Relaxed structures from a DFT study of these cases:
- a C vacancy with added H near the interface of nitrided SiO2 on the polar faces of 4H-SiC
- a C vacancy near the interface of nitrided SiO2 on the polar faces of 4H-SiC

They can include metastable forms and reference structures, such as a clean host or a free molecule. Learned potentials proposed many of the starting structures, and made any amorphous part.

A periodic cell (C82H4N13O62Si122, net moment 1 μB), relaxed in r2SCAN:
283
Lattice="11.0972 0 0 -0.4268 11.089 0 -0.4669 -0.38 26.8402" pbc="T T T"
C 7.978 0.718 0.536
C 2.019 2.077 0.707
C 3.279 7.307 0.691
C 0.201 7.969 0.681
C 10.121 2.956 0.787
C 6.334 6.535 0.752
N 4.998 1.396 0.914
C 1.208 5.079 0.854
N 8.367 8.805 0.881
N 5.399 9.584 0.86
N 2.443 10.269 0.935
N 10.536 10.989 0.889
N 7.086 3.627 0.961
N 4.185 4.306 0.965
N 9.243 5.845 1
Si 7.096 10.025 1.248
Si 9.72 1.153 1.298
Si 6.674 1.921 1.34
Si 5.02 7.872 1.277
Si 1.987 8.571 1.325
Si 10.039 9.308 1.289
Si 1.569 0.343 1.352
Si 3.751 2.609 1.351
Si 0.756 3.352 1.413
Si 8.768 4.155 1.42
Si 5.834 4.797 1.428
Si 2.937 5.536 1.42
Si 8.042 7.096 1.399
Si 4.133 10.777 1.353
Si -0.165 6.271 1.458
C 1.571 0.399 3.24
C 9.675 1.152 3.201
C 6.705 1.875 3.232
C 3.708 2.614 3.247
C 4.986 7.795 3.196
C 1.985 8.519 3.224
C 10.118 9.26 3.203
C 7.121 10.047 3.18
C 4.136 10.753 3.241
C 0.739 3.358 3.278
C 8.822 4.107 3.287
C 5.849 4.851 3.294
C 2.876 5.587 3.287
C -0.126 6.311 3.308
C 7.972 7.078 3.273
Si 8.83 10.506 3.84
Si 6.27 0.16 3.87
Si 3.282 0.892 3.875
Si 0.29 1.628 3.865
Si 8.401 2.371 3.879
Si 5.425 3.111 3.885
Si 2.448 3.853 3.899
Si 10.537 4.585 3.905
Si 7.55 5.349 3.913
Si 4.576 6.085 3.901
Si 1.583 6.809 3.901
Si 9.682 7.559 3.898
Si 6.691 8.317 3.857
Si 3.702 9.027 3.859
Si 0.713 9.759 3.864
C 8.828 10.497 5.749
C 6.27 0.158 5.774
C 3.287 0.902 5.767
C 0.288 1.637 5.75
C 8.41 2.367 5.774
C 5.438 3.117 5.771
C 2.444 3.862 5.782
C 10.536 4.596 5.779
C 7.553 5.345 5.795
C 4.574 6.087 5.791
C 1.578 6.815 5.794
C 9.679 7.558 5.783
C 6.685 8.301 5.769
C 3.7 9.027 5.773
C 0.717 9.762 5.764
Si 1.571 0.407 6.359
Si 9.689 1.126 6.385
Si 6.706 1.879 6.406
Si 3.735 2.631 6.382
Si 0.723 3.369 6.374
Si 8.828 4.102 6.395
Si 5.85 4.846 6.414
Si 2.869 5.59 6.412
Si -0.14 6.325 6.4
Si 7.971 7.069 6.414
Si 4.983 7.807 6.42
Si 1.994 8.54 6.417
Si 10.108 9.274 6.405
Si 7.119 10.017 6.404
Si 4.131 10.757 6.397
C 1.567 0.43 8.23
C 0.723 3.38 8.242
C 9.699 1.11 8.269
C 6.712 1.877 8.299
C 3.752 2.643 8.251
C 8.827 4.098 8.269
C 5.85 4.846 8.306
C 2.87 5.599 8.297
C -0.148 6.326 8.276
C 7.973 7.061 8.31
C 4.975 7.805 8.319
C 1.981 8.542 8.331
C 10.112 9.27 8.299
C 7.113 10.01 8.303
C 4.129 10.763 8.304
Si 2.041 2.153 8.803
Si 10.101 2.847 8.849
Si -0.094 -0.106 8.928
Si 7.997 0.64 8.931
Si 5.001 1.4 8.929
Si 7.132 3.608 8.929
Si 4.145 4.362 8.94
Si 1.153 5.126 8.879
Si 9.257 5.812 8.93
Si 6.262 6.572 8.947
Si 8.402 8.787 8.94
Si 2.391 10.303 8.884
Si 3.265 7.322 8.975
Si 0.269 8.025 8.964
Si 5.396 9.525 8.952
C 2.111 2.286 10.622
C 10.118 2.827 10.7
C 1.154 5.152 10.746
C 8.046 0.628 10.829
C 5.029 1.417 10.827
C 7.143 3.602 10.824
C 9.243 5.774 10.834
C 6.255 6.573 10.845
C 8.387 8.781 10.839
C -0.39 10.915 10.824
C 4.157 4.375 10.854
C 3.235 7.332 10.89
C 0.196 7.939 10.873
C 5.338 9.533 10.857
H 1.613 1.423 11.06
Si 0.741 3.405 11.129
Si 9.822 1.107 11.43
Si 6.744 1.876 11.443
Si 8.869 4.037 11.43
Si 7.978 7.041 11.445
Si 3.737 2.644 11.458
Si 5.873 4.838 11.478
Si 2.833 5.565 11.503
Si -0.162 6.239 11.506
Si 4.954 7.783 11.511
Si 10.11 9.25 11.489
Si 7.102 10.014 11.463
Si 1.548 10.699 11.512
Si 4.103 10.841 11.526
Si 1.837 8.413 11.64
C 0.771 3.268 12.849
C 9.772 1.117 13.322
C 6.712 1.85 13.313
C 8.918 4.003 13.348
C 8.004 7.023 13.312
C 3.709 2.565 13.368
C 5.917 4.805 13.391
C 2.836 5.456 13.442
C 4.973 7.699 13.432
C 10.129 9.257 13.412
C 7.127 9.982 13.35
C 4.161 10.674 13.41
C 1.664 0.282 13.539
C -0.127 6.183 13.47
C 1.958 8.358 13.504
Si 0.425 1.74 13.837
Si 8.446 2.311 13.918
Si 2.238 3.681 13.883
Si -0.353 4.3 13.899
Si 7.677 5.287 13.927
Si 6.285 0.129 13.97
Si 3.359 0.842 14.047
Si 5.447 3.097 13.991
Si 9.685 7.527 13.983
Si 6.709 8.235 13.982
Si 3.683 8.93 13.982
Si 8.832 10.509 13.953
Si 4.564 5.931 14.059
Si 1.567 6.636 14.157
Si 0.731 9.661 14.151
C 0.771 3.209 15.17
O 7.959 5.393 15.545
H 6.724 8.236 15.463
O 8.439 2.155 15.559
O 3.493 8.891 15.61
O 8.583 10.703 15.589
N 6.339 0.394 15.711
O 3.674 0.967 15.669
O 4.569 5.662 15.702
N 9.515 7.707 15.698
N 5.41 3.089 15.754
N 1.635 6.697 15.93
N 0.736 9.347 15.898
Si 7.965 0.729 16.204
Si 5.1 1.454 16.314
H 0.758 3.163 16.259
Si 2.14 8.351 16.339
Si 8.994 6.248 16.451
Si 5.019 4.473 16.735
O 10.357 5.362 16.737
Si -0.628 8.697 16.754
Si 0.604 6.174 17.234
O 6.114 5.145 17.739
O 7.959 0.854 17.784
O 3.906 3.901 17.813
O 8.23 6.71 17.769
O 0.01 7.599 17.781
O 4.958 1.517 17.933
O 2.601 8.323 17.866
O 9.733 9.613 17.869
Si 6.872 6.324 18.54
Si 4 2.569 18.748
O 1.155 5.586 18.663
O 5.968 7.663 18.687
O 0.29 0.59 18.807
O 2.53 1.931 18.935
Si 10.005 10.429 19.233
Si 7.632 0.374 19.284
O 6.038 10.326 19.32
Si 2.479 8.801 19.388
O 2.079 10.367 19.369
Si 1.731 0.69 19.549
Si 5.549 8.822 19.742
O 9.011 -0.247 19.815
O 7.42 5.804 19.962
O 3.962 8.752 20.018
O 7.403 1.723 20.141
O 10.133 6.205 20.143
Si 0.676 6.341 20.058
O 1.44 7.795 20.134
O 4.597 2.816 20.221
O -0.38 9.776 20.575
Si 8.794 5.512 20.77
O 8.915 3.883 20.874
O 1.423 0.836 21.148
O 6.252 8.436 21.139
Si 7.903 2.701 21.344
O 1.179 5.61 21.419
Si 5.106 2.621 21.739
Si 0.208 10.66 21.827
O 6.531 3.38 21.901
O 5.411 1.075 22.144
O 8.566 6.13 22.237
O 7.591 10.423 22.169
O 8.635 1.833 22.504
Si 6.601 9.201 22.503
O 10.525 0.053 22.764
O 3.967 3.134 22.751
O 1.257 9.9 22.802
Si 8.969 0.327 23.002
Si 1.281 5.777 23.016
O 5.292 9.806 23.228
O 2.336 6.925 23.44
Si 5.269 0.235 23.52
Si 7.718 6.61 23.502
O 7.321 8.163 23.465
O 1.816 4.379 23.596
O 6.387 5.701 23.666
O -0.112 6.142 23.737
O 3.711 0.225 23.873
Si 3.18 3.664 24.049
Si 2.027 10.359 24.16
O 8.63 0.014 24.573
O 4.58 7.321 24.683
O 6.14 0.862 24.757
O 4.199 4.679 24.791
Si 5.288 5.867 24.827
O 8.62 6.542 24.822
Si 2.984 7.528 24.784
O 2.564 9.062 24.935
O 1.492 0.134 25.122
O 2.655 2.524 25.07
Si 10.113 6.063 25.097
O -0.059 2.17 25.198
O 8.262 2.374 25.336
Si 7.597 0.87 25.501
O 9.973 4.478 25.455
Si 1.416 1.658 25.673
Si 9.726 2.919 25.809
O 2.523 6.707 26.115
O -0.295 7.162 26.113
O 6.126 5.884 26.203
H 0.79 4.708 26.605

A periodic cell (C82H4N13O62Si122, charge +3), relaxed in HSE06:
283
Lattice="11.0972 0 0 -0.4268 11.089 0 -0.4669 -0.38 26.8402" pbc="T T T"
C 7.991 0.696 0.557
C 2.033 2.056 0.727
C 3.289 7.285 0.695
C 0.206 7.94 0.686
C 10.133 2.934 0.815
C 6.343 6.51 0.756
N 5.011 1.372 0.949
C 1.218 5.054 0.883
N 8.376 8.782 0.909
N 5.41 9.563 0.889
N 10.547 10.965 0.92
N 7.099 3.602 0.997
N 4.198 4.279 0.998
N 9.251 5.817 1.036
N 2.454 10.245 0.966
Si 9.731 1.131 1.308
Si 5.031 7.847 1.276
Si 1.994 8.544 1.327
Si 10.048 9.282 1.293
Si 7.108 10.005 1.253
Si 1.58 0.321 1.355
Si 6.688 1.896 1.353
Si 3.761 2.584 1.362
Si 0.768 3.325 1.427
Si 8.78 4.129 1.437
Si 5.847 4.773 1.44
Si 2.95 5.512 1.427
Si 8.05 7.071 1.406
Si 4.144 10.754 1.361
Si -0.158 6.243 1.469
C 9.686 1.128 3.226
C 4.998 7.766 3.205
C 1.994 8.491 3.238
C 10.127 9.232 3.22
C 7.133 10.023 3.196
C 1.58 0.374 3.261
C 6.714 1.852 3.256
C 3.717 2.588 3.271
C 0.749 3.329 3.306
C 8.835 4.082 3.315
C 5.86 4.823 3.316
C 2.886 5.558 3.307
C -0.118 6.282 3.332
C 7.981 7.052 3.292
C 4.147 10.728 3.262
Si 3.716 8.997 3.841
Si 8.841 10.481 3.838
Si 6.285 0.136 3.864
Si 3.291 0.868 3.872
Si 0.299 1.602 3.871
Si 8.411 2.348 3.886
Si 5.431 3.085 3.893
Si 2.457 3.824 3.906
Si 10.549 4.555 3.919
Si 7.56 5.324 3.919
Si 4.588 6.057 3.898
Si 1.592 6.777 3.893
Si 9.691 7.532 3.899
Si 6.702 8.293 3.852
Si 0.721 9.732 3.853
C 6.29 0.136 5.783
C 3.294 0.871 5.786
C 0.296 1.608 5.783
C 8.416 2.346 5.793
C 5.436 3.088 5.796
C 2.45 3.828 5.805
C 10.552 4.563 5.811
C 7.561 5.319 5.81
C 4.583 6.058 5.799
C 1.588 6.777 5.803
C 9.69 7.532 5.8
C 6.697 8.277 5.776
C 3.717 8.997 5.77
C 0.727 9.731 5.772
C 8.84 10.474 5.761
Si 1.576 0.376 6.33
Si 2.009 8.498 6.35
Si 4.16 10.729 6.338
Si 9.687 1.103 6.382
Si 6.713 1.861 6.404
Si 3.733 2.602 6.395
Si 0.738 3.335 6.397
Si 8.835 4.08 6.396
Si 5.857 4.819 6.409
Si 2.884 5.554 6.401
Si -0.132 6.296 6.396
Si 7.98 7.043 6.407
Si 5.003 7.773 6.4
Si 10.113 9.251 6.395
Si 7.136 9.989 6.393
C 1.581 0.37 8.277
C 9.696 1.096 8.279
C 6.71 1.857 8.309
C 3.734 2.601 8.295
C 0.739 3.329 8.3
C 8.83 4.084 8.281
C 5.85 4.817 8.312
C 2.879 5.558 8.296
C -0.129 6.305 8.289
C 7.983 7.041 8.315
C 4.995 7.771 8.312
C 2.007 8.498 8.329
C 10.122 9.258 8.314
C 7.128 9.989 8.303
C 4.162 10.729 8.305
Si 2.447 10.233 8.572
Si -0.123 -0.113 8.92
Si 7.988 0.623 8.923
Si 5.006 1.382 8.922
Si 2.042 2.088 8.872
Si 10.089 2.834 8.856
Si 7.134 3.591 8.928
Si 4.152 4.328 8.938
Si 1.165 5.091 8.877
Si 9.266 5.799 8.923
Si 6.279 6.537 8.938
Si 3.304 7.263 8.934
Si 0.278 8.013 8.928
Si 8.409 8.764 8.933
Si 5.435 9.475 8.93
C 10.08 2.83 10.713
C -0.084 -0.109 10.844
C 7.986 0.624 10.83
C 4.986 1.363 10.826
C 2.06 2.054 10.75
C 7.135 3.594 10.829
C 1.167 5.105 10.751
C 9.267 5.798 10.834
C 6.272 6.542 10.84
C 0.275 8.025 10.849
C 8.416 8.777 10.834
C 5.4 9.473 10.839
C 4.152 4.322 10.856
C 3.287 7.267 10.854
H 2.709 10.323 11.003
Si 0.709 3.35 11.145
Si 6.712 1.88 11.449
Si 8.856 4.06 11.445
Si 7.986 7.043 11.444
Si 9.679 1.16 11.452
Si 3.718 2.606 11.482
Si 5.871 4.819 11.49
Si 2.844 5.494 11.51
Si -0.144 6.234 11.508
Si 5.001 7.738 11.515
Si 10.102 9.275 11.503
Si 7.128 9.995 11.466
Si 4.259 10.76 11.508
Si 1.911 8.18 11.603
Si 1.374 0.631 11.661
C 0.727 3.309 12.872
C 9.717 1.164 13.343
C 6.674 1.879 13.309
C 7.993 7.053 13.301
C 7.097 10.002 13.342
C 4.12 10.703 13.35
C 3.684 2.608 13.375
C 8.897 4.041 13.359
C 5.904 4.825 13.397
C 2.819 5.489 13.434
C -0.131 6.243 13.447
C 4.964 7.71 13.42
C 1.963 8.483 13.376
C 10.101 9.306 13.39
C 1.587 0.407 13.516
Si 0.318 1.855 13.94
Si 8.391 2.355 13.944
Si 2.206 3.722 13.896
Si -0.39 4.376 13.909
Si 7.661 5.328 13.938
Si 3.692 8.966 13.942
Si 6.262 0.165 13.969
Si 3.344 0.898 14.025
Si 5.424 3.128 14.016
Si 9.661 7.574 13.98
Si 6.699 8.254 13.986
Si 8.784 10.546 13.965
Si 4.554 5.944 14.078
Si 1.555 6.686 14.136
Si 0.69 9.72 14.094
C 0.732 3.304 15.195
O 7.968 5.451 15.535
H 6.7 8.256 15.463
O 3.459 8.945 15.542
O 3.639 0.964 15.628
O 8.383 2.179 15.569
O 8.535 10.736 15.582
N 6.29 0.412 15.69
O 4.536 5.658 15.699
N 9.494 7.78 15.674
N 5.369 3.102 15.758
N 0.728 9.414 15.807
N 1.637 6.789 15.875
Si 7.911 0.75 16.222
Si 5.051 1.47 16.319
H 0.715 3.269 16.282
Si 2.123 8.435 16.323
Si 8.988 6.318 16.452
O 10.37 5.447 16.672
Si -0.634 8.779 16.717
Si 5.014 4.495 16.767
Si 0.607 6.248 17.21
O 6.135 5.188 17.702
O 0.034 7.685 17.71
O 7.889 0.866 17.785
O 3.924 3.922 17.846
O 8.222 6.774 17.756
O 2.59 8.433 17.829
O 9.781 9.71 17.825
O 4.895 1.517 17.917
O 1.155 5.649 18.615
Si 6.88 6.351 18.552
O 5.963 7.673 18.705
O 0.281 0.658 18.832
Si 3.99 2.584 18.786
O 2.51 1.981 18.959
Si 10.017 10.48 19.237
Si 7.611 0.371 19.302
O 6.017 10.333 19.321
Si 2.465 8.855 19.381
O 2.067 10.418 19.371
Si 1.719 0.738 19.584
O 8.994 -0.27 19.773
Si 5.534 8.833 19.76
O 7.454 5.795 19.936
O 3.944 8.764 19.994
O 10.149 6.193 20.121
Si 0.685 6.363 20.054
O 1.421 7.827 20.079
O 7.417 1.721 20.151
O 4.622 2.79 20.236
O -0.371 9.822 20.567
Si 8.815 5.498 20.767
O 8.931 3.874 20.865
O 1.422 0.866 21.177
O 6.222 8.454 21.156
Si 7.92 2.7 21.354
O 1.205 5.652 21.407
Si 5.132 2.61 21.762
Si 0.213 10.682 21.844
O 6.549 3.38 21.902
O 5.44 1.072 22.179
O 8.578 6.116 22.228
O 7.613 10.416 22.162
O 8.645 1.83 22.512
Si 6.62 9.204 22.516
O 10.53 0.055 22.781
O 3.992 3.12 22.766
O 1.265 9.915 22.807
Si 8.975 0.324 23.007
Si 1.306 5.77 23.013
O 5.335 9.81 23.273
O 7.356 8.154 23.448
Si 7.737 6.602 23.496
O 2.359 6.906 23.461
Si 5.287 0.23 23.552
O 1.84 4.36 23.556
O 6.402 5.707 23.683
O -0.082 6.115 23.753
O 3.729 0.206 23.894
Si 3.195 3.66 24.047
Si 2.038 10.351 24.168
O 8.624 0.01 24.575
O 4.591 7.315 24.732
O 6.139 0.863 24.801
O 4.203 4.679 24.796
Si 5.299 5.859 24.838
O 8.643 6.526 24.814
Si 2.994 7.519 24.8
O 2.554 9.046 24.946
O 1.516 0.129 25.145
O 2.659 2.538 25.088
Si 10.13 6.045 25.099
O -0.045 2.163 25.23
O 8.276 2.363 25.373
Si 7.605 0.864 25.508
O 9.988 4.471 25.499
Si 1.434 1.653 25.677
Si 9.74 2.91 25.827
O 2.529 6.706 26.142
O -0.295 7.132 26.144
O 6.125 5.851 26.227
H 0.788 4.679 26.633

A periodic cell (C82H4N13O62Si122, charge +2, net moment 1 μB), relaxed in HSE06:
283
Lattice="11.0972 0 0 -0.4268 11.089 0 -0.4669 -0.38 26.8402" pbc="T T T"
C 7.995 0.695 0.558
C 2.036 2.055 0.729
C 3.293 7.284 0.698
C 0.21 7.938 0.689
C 10.136 2.933 0.817
C 6.345 6.51 0.76
N 5.014 1.372 0.946
C 1.222 5.052 0.883
N 8.38 8.779 0.907
N 5.413 9.56 0.888
N 10.55 10.963 0.919
N 7.103 3.602 0.995
N 4.202 4.278 0.996
N 9.254 5.816 1.033
N 2.457 10.243 0.963
Si 9.735 1.128 1.315
Si 5.034 7.847 1.286
Si 1.997 8.543 1.334
Si 10.052 9.28 1.3
Si 7.112 10.002 1.259
Si 1.583 0.318 1.363
Si 6.69 1.897 1.357
Si 3.766 2.583 1.369
Si 0.772 3.325 1.433
Si 8.783 4.129 1.443
Si 5.85 4.772 1.446
Si 2.954 5.51 1.432
Si 8.053 7.07 1.411
Si 4.147 10.752 1.368
Si -0.155 6.242 1.475
C 9.69 1.126 3.226
C 5.001 7.765 3.207
C 1.998 8.489 3.237
C 10.131 9.231 3.22
C 7.138 10.021 3.194
C 1.584 0.373 3.26
C 6.719 1.852 3.254
C 3.721 2.587 3.271
C 0.753 3.328 3.306
C 8.838 4.081 3.316
C 5.863 4.822 3.318
C 2.89 5.556 3.306
C -0.115 6.28 3.331
C 7.985 7.05 3.293
C 4.151 10.727 3.261
Si 8.846 10.479 3.843
Si 6.29 0.135 3.867
Si 3.294 0.865 3.882
Si 0.304 1.6 3.879
Si 8.415 2.346 3.891
Si 5.434 3.083 3.898
Si 2.461 3.822 3.913
Si 10.554 4.553 3.925
Si 7.564 5.322 3.925
Si 4.59 6.057 3.905
Si 1.596 6.776 3.9
Si 9.695 7.531 3.905
Si 6.705 8.292 3.858
Si 3.718 8.996 3.851
Si 0.727 9.731 3.863
C 6.296 0.135 5.772
C 3.298 0.869 5.784
C 0.303 1.605 5.779
C 8.421 2.344 5.793
C 5.439 3.087 5.798
C 2.454 3.826 5.807
C 10.556 4.561 5.813
C 7.564 5.318 5.813
C 4.586 6.056 5.801
C 1.592 6.775 5.796
C 9.694 7.53 5.802
C 6.701 8.277 5.777
C 3.72 8.996 5.767
C 0.732 9.729 5.771
C 8.845 10.473 5.761
Si 1.583 0.37 6.357
Si 9.696 1.102 6.386
Si 6.717 1.855 6.404
Si 3.734 2.594 6.401
Si 0.743 3.328 6.402
Si 8.839 4.078 6.401
Si 5.858 4.818 6.414
Si 2.883 5.555 6.405
Si -0.123 6.295 6.4
Si 7.984 7.043 6.411
Si 5.002 7.777 6.403
Si 2.012 8.496 6.375
Si 10.123 9.251 6.399
Si 7.138 9.992 6.393
Si 4.165 10.727 6.356
C 1.587 0.365 8.258
C 9.702 1.094 8.281
C 6.716 1.857 8.309
C 3.737 2.597 8.299
C 0.744 3.325 8.303
C 8.833 4.083 8.284
C 5.851 4.817 8.315
C 2.882 5.557 8.3
C -0.127 6.303 8.291
C 7.985 7.04 8.317
C 4.995 7.774 8.314
C 2.009 8.49 8.29
C 10.127 9.256 8.313
C 7.135 9.989 8.304
C 4.177 10.731 8.26
Si 2.463 10.228 8.743
Si -0.103 -0.113 8.923
Si 7.996 0.623 8.923
Si 5.008 1.363 8.908
Si 2.042 2.067 8.879
Si 10.096 2.831 8.86
Si 7.136 3.591 8.927
Si 4.149 4.324 8.941
Si 1.167 5.087 8.882
Si 9.27 5.8 8.924
Si 6.276 6.541 8.938
Si 3.291 7.274 8.931
Si 0.297 8.016 8.924
Si 8.416 8.766 8.931
Si 5.428 9.491 8.915
H 2.548 10.229 10.3
C 10.084 2.827 10.716
C -0.081 -0.114 10.85
C 7.992 0.627 10.831
C 4.98 1.362 10.824
C 2.06 2.03 10.761
C 7.134 3.596 10.829
C 1.165 5.097 10.755
C 9.268 5.799 10.835
C 6.267 6.546 10.843
C 8.41 8.777 10.835
C 5.383 9.482 10.838
C 4.145 4.327 10.861
C 3.273 7.291 10.859
C 0.274 8.025 10.851
Si 0.721 3.327 11.15
Si 9.705 1.15 11.448
Si 6.72 1.881 11.447
Si 8.862 4.059 11.442
Si 7.985 7.043 11.442
Si 3.703 2.605 11.482
Si 5.865 4.821 11.487
Si 2.835 5.514 11.506
Si -0.135 6.244 11.502
Si 4.987 7.742 11.511
Si 10.106 9.278 11.496
Si 7.132 10.003 11.463
Si 1.911 8.271 11.605
Si 4.318 10.79 11.554
Si 1.473 0.508 11.659
C 0.728 3.316 12.877
C 9.72 1.167 13.342
C 6.676 1.882 13.311
C 7.993 7.056 13.303
C 7.099 10.006 13.344
C 3.682 2.609 13.382
C 8.897 4.045 13.357
C 5.902 4.828 13.396
C 2.818 5.497 13.436
C -0.133 6.248 13.447
C 4.962 7.715 13.421
C 1.956 8.479 13.407
C 10.105 9.309 13.395
C 4.118 10.706 13.374
C 1.571 0.422 13.568
Si 0.327 1.858 13.94
Si 8.399 2.357 13.938
Si 2.201 3.731 13.899
Si -0.386 4.382 13.905
Si 7.661 5.329 13.934
Si 6.271 0.17 13.977
Si 3.328 0.905 14.044
Si 5.421 3.13 14.012
Si 9.665 7.577 13.977
Si 6.698 8.257 13.982
Si 3.685 8.961 13.954
Si 8.793 10.552 13.961
Si 4.551 5.948 14.073
Si 1.552 6.693 14.136
Si 0.692 9.732 14.114
C 0.723 3.32 15.198
O 7.961 5.451 15.536
H 6.703 8.262 15.459
O 3.648 0.969 15.647
O 8.388 2.185 15.568
O 3.465 8.936 15.56
O 8.541 10.738 15.583
N 6.3 0.416 15.699
O 4.54 5.664 15.7
N 9.498 7.775 15.678
N 5.376 3.106 15.76
N 0.729 9.409 15.831
N 1.629 6.779 15.885
Si 7.924 0.756 16.218
Si 5.062 1.476 16.321
H 0.704 3.295 16.285
Si 2.122 8.423 16.327
Si 8.983 6.317 16.45
O 10.357 5.442 16.694
Si -0.633 8.769 16.724
Si 5.013 4.497 16.761
Si 0.6 6.242 17.213
O 6.128 5.186 17.71
O 0.027 7.676 17.728
O 7.905 0.87 17.785
O 3.922 3.924 17.844
O 8.215 6.777 17.754
O 2.59 8.412 17.837
O 9.774 9.7 17.835
O 4.912 1.525 17.924
Si 6.876 6.352 18.549
O 1.152 5.644 18.623
O 5.957 7.673 18.707
O 0.279 0.655 18.831
Si 3.993 2.586 18.78
O 2.516 1.974 18.952
Si 10.015 10.477 19.237
Si 7.615 0.375 19.296
O 6.022 10.334 19.316
Si 2.464 8.849 19.381
O 2.063 10.411 19.366
Si 1.72 0.734 19.576
O 8.996 -0.262 19.78
Si 5.533 8.837 19.758
O 7.449 5.801 19.938
O 3.943 8.773 19.999
O 7.411 1.721 20.148
O 10.146 6.197 20.127
Si 0.682 6.362 20.054
O 1.423 7.825 20.091
O 4.614 2.794 20.238
O -0.372 9.823 20.571
Si 8.81 5.5 20.766
O 8.925 3.875 20.86
O 1.427 0.866 21.171
O 6.224 8.459 21.154
Si 7.916 2.7 21.351
O 1.198 5.649 21.41
Si 5.128 2.611 21.761
Si 0.215 10.686 21.842
O 6.546 3.381 21.899
O 5.44 1.073 22.178
O 8.576 6.109 22.23
O 7.62 10.413 22.165
O 8.641 1.831 22.509
Si 6.622 9.204 22.515
O 10.533 0.066 22.778
O 3.99 3.12 22.767
O 1.266 9.92 22.806
Si 8.976 0.327 23.009
Si 1.301 5.77 23.015
O 5.338 9.812 23.271
O 7.355 8.149 23.445
Si 7.737 6.598 23.5
O 2.352 6.908 23.461
Si 5.291 0.233 23.553
O 1.839 4.361 23.556
O 6.403 5.702 23.685
O -0.087 6.113 23.755
O 3.733 0.207 23.892
Si 3.193 3.66 24.05
Si 2.04 10.354 24.168
O 8.627 0.011 24.575
O 4.59 7.314 24.712
O 6.146 0.864 24.798
O 4.202 4.68 24.793
Si 5.298 5.86 24.839
O 8.644 6.526 24.816
Si 2.995 7.519 24.799
O 2.558 9.047 24.939
O 1.518 0.131 25.141
O 2.659 2.536 25.086
Si 10.13 6.044 25.106
O -0.042 2.163 25.231
O 8.281 2.361 25.371
Si 7.61 0.862 25.516
O 9.987 4.468 25.495
Si 1.435 1.653 25.686
Si 9.743 2.908 25.834
O 2.539 6.708 26.141
O -0.292 7.132 26.144
O 6.12 5.86 26.227
H 0.792 4.678 26.633
